Crystal	Case	Method	Remark	TS energy shift, covered minus clean surface, gas-referenced [eV]
reaction Rh(cod)(Cp)* → Rh(Cp)* + cod* on Rh(111) precovered with 10.2 H per nm²	1.57 nm² cell, cod: 1,5-cyclooctadiene	RPBE//rev-vdW-DF2	DFT didn't follow the whole path; the clean surface's value is doubtful	0.16